Simulation summary

VGaO$_3$ (space group P6$_3$/mmc)
functional: GGA-PBEsol
density of states within about 0.2 eV of the Fermi level: 0.927 states/eV per atom
spin polarisation near the Fermi level: 99.98 %
largest spin moment on one atom: 1.678 μB

Pd$_8$Au$_3$ (space group C2/m), (100) face, 8.5 Å thick film
functional: GGA-PBEsol
density of states within about 0.2 eV of the Fermi level: 1.557 states/eV per atom

CaMn2Bi2 (space group P21/m), (010) surface, 8.1 Å film
functional: r²SCAN
remark: not the ground state
density of states within about 0.2 eV of the Fermi level: 0.538 states/eV per atom
spin polarisation near the Fermi level: 22.89 %
largest spin moment on one atom: 4.108 μB

Ti$_4$Ir$_2$Co (space group R-3m), (10-11) face, 10.9 Å thick film
functional: LDA
density of states within about 0.2 eV of the Fermi level: 1.238 states/eV per atom
largest spin moment on one atom: 0.001 μB